Calculated properties

Within optB88-vdW//rev-vdW-DF2, the reaction AlH2(EtCp)* → AlH2* + (EtCp)* on Al/Ru-terminated RuAl(110) (remark: the same calculation in rev-vdW-DF2 missed its lab check; close to its periodic image, so may depend on the cell's size; the barrier may be too low, as DFT didn't follow the whole path) is found to have an energy of the transition state relative to the gas-phase reactant of -2.88 eV.
Chromium at the platinum position (CrPt) in platinum dialuminide (space group Fm-3m) (rich limits set by the pure elements or spontaneous vacancies, ignoring other compounds) was studied in optB86b-vdW on r2SCAN geometries (remark: not checked against measurements), where its solution energy (Pt-rich, Cr from bulk Cr) equals 4.17 eV and its solution energy (Al-rich, Cr from bulk Cr) equals 1.52 eV.
A C atom (bonded to 3 H and C) of intact adsorbed BuOH on (001)-oriented anatase TiO2 after surface hydroxylation (4.7 × 10¹⁴ terminal OH groups/cm²) (coverage 0.78 per nm²) was studied in HSE06 ΔSCF on r2SCAN+rVV10 geometries (remark: not checked against measurements; the real surface's full reconstruction is left out), where its core-level C 1s binding-energy shift (relative to C bonded to 3 H and C in gaseous BuOH) equals -0.25 eV.
Within CCSD(T)//ωB97X-D3(BJ), the gas-phase dissociative ionization e⁻ + MoOCl(NMe2) → MoOCl + NMe2⁺ (rearranged) + 2 e⁻ (remark: not checked against measurements; some of this molecule's thresholds have a large triples correction; a ground state's spin is unsure) is found to have a thermochemical threshold energy at 0 K of 9.13 eV.
Within BEEF-vdW on rev-vdW-DF2 geometries, an ordered monolayer of the thiol C6HF5S (R-SH → RS* + ½ H2, R = pentafluorophenyl) on Ni(111) (clean surface) (3.85 molecules per nm², 2 per cell) (remark: this kind of calculation missed its lab check; such changes were mostly too negative) is found to have a change in work function on coating of 0.16 eV.
Within RPBE//r2SCAN+rVV10, the reaction Ga-O-H* + Ti(OMe)4 → Ga-O-Ti(OMe)3* + MeOH (next cycle's ligand exchange; following O-H* + GaMe3 → O-GaMe2* + CH4 and then O-GaMe2* + H2O → O-GaMe(OH)* + CH4 and then O-GaMe(OH)* + H2O → O-Ga(OH)2* + CH4; the grafted Ga is bonded to one O and one OH of the surface) on α-cristobalite SiO2(101) with 4.9 single silanols per nm² (1.63 nm² cell) (remark: r2SCAN+rVV10 missed its lab check on barriers; other bonds change too; the reference surface relaxed to a lower form; the starting fragment isn't quite the equation's) is found to have an activation barrier (from the adsorbed state) of 0.31 eV and an overall barrier (largest rise from any state to a later one, desorption included) of 0.42 eV.
Within r2SCAN+rVV10, a ferroelectric o-phase (Pca21) Hf0.5Zr0.5O2 (111) layer between two grounded Ru (0001) contacts (6 cation planes thick, ordered alloy, hcp Ru strained to fit the film, abrupt single-domain model, polarization counted from cubic fluorite, with V in place of all the outermost cations and 1/2 O added for each outermost cation at its top interface, polarized toward the top interface, at the interface that the polarization points toward) (remark: not checked against measurements; the film became distorted at an interface; the film reconstructed here) is found to have an areal density of contacts from the film's O to the electrode's Ru of 11.0 per nm², a shortest length of contacts from the film's O to the electrode's Ru of 1.98 Å, a mean length of contacts from the film's O to the electrode's Ru of 2.05 Å, an areal density of contacts from the film's V to the electrode's Ru of 15.5 per nm², a shortest length of contacts from the film's V to the electrode's Ru of 2.45 Å and a mean length of contacts from the film's V to the electrode's Ru of 3.07 Å.
Within r2SCAN, V on Al's site in Ta2AlC (space group P63/mmc) (remark: not checked against measurements) is found to have a solution energy (against bulk V and bulk Al) of 0.98 eV.
Within LDA on r2SCAN+rVV10 geometries, an unsupported (101) nanosheet comprising 6 cationic layers of t-ZrO2 (P42/nmc) (indexed on a 3.6 × 3.6 × 5.2 Å cell, 1×2 cell, bare, doped with 2 Al for Zr and 1 O vacancy per 91 Å² cell, dopants in the middle layers) (remark: not checked against measurements) is found to have a solution energy (taking up corundum and giving off monoclinic ZrO2) of 1.051 eV per Al and a magnitude of the change on doping in the vacuum-level step of 0.24 eV.
Within LAK on r2SCAN geometries, a Zn atom (bonded to 3 O and 1 H; to 4 O without the defect; 1.68 Å from the defect) at an O vacancy holding one H (charge -1; as H on metal; the missing O was bonded to 1 In and 3 Zn; nearest metals In at 1.7 Å, Zn at 1.9 Å, Zn at 2.0 Å, Zn at 2.2 Å and Zn at 3.1 Å) in amorphous indium zinc oxide with an atomic In:Zn ratio of 1:3 (remark: such values missed their lab check; a learned potential made the glass; it may ionize in a larger cell; metals trap two of the electrons, and in HSE06 such forms are almost never as stable as charge +1) is found to have a quadrupole coupling C_Q of ⁶⁷Zn of -19.1 MHz.
the gas-phase dissociative ionization e⁻ + As(NEt2)2(OH) → As(NEt2)(OH) + NEt2⁺ (rearranged) + 2 e⁻ was studied in PBE0-D3(BJ)//ωB97X-D3(BJ) (remark: not checked against measurements), where its thermochemical threshold energy at 0 K equals 7.53 eV.
A Zn atom (bonded to 4 O at 1.89 to 2.11 Å) in amorphous InGaZnO4 generated with a cooling rate of 3 K/ps (defect-free, quenched sample 6) was studied in LAK on r2SCAN geometries (remark: such values missed their lab check; a learned potential made the glass; the sign means little, as η is near 1), where its quadrupole coupling C_Q of ⁶⁷Zn equals -27.5 MHz.